[DFT-r2SCAN] RhIrO3 in P21/c, (11-2) surface: surface energy = 1.79 J/m²
[r2SCAN+rVV10] CrTiO5 in C2/c: magnetic moment = 0.00 μB per atom
[DFT-r2SCAN] MgAu9(001) slab in P2/m: surface energy = 0.84 J/m²
[optB88-vdW] 1T-SnS2: formation energy = -0.44 eV per atom; vs lab value: formation enthalpy = -167 kJ/mol (298 K)